{"formula": "AuCrGeS4", "sg": "P2/m", "xc": "DFT (r2SCAN)", "theoretical Eg [eV]": 0.74}
{"formula": "Y2Ni2In", "sg": "Cmmm", "xc": "DFT (r2SCAN)", "bulk resistivity at room temperature [μΩ·cm]": 17.7}